Simulation summary

According to binary-encounter-Bethe (BEB) theory on G0W0 levels//ωB97X-D3(BJ), gaseous XeF (name: xenon monofluoride) (remark: not checked against measurements) has an electron-impact TICS at 15 eV of 0.562 Å², an electron-impact TICS at 20 eV of 1.97 Å², an electron-impact TICS at 30 eV of 3.90 Å², an electron-impact TICS at 50 eV of 5.56 Å², an electron-impact TICS at 70 eV of 5.97 Å² and an electron-impact TICS at 100 eV of 5.89 Å².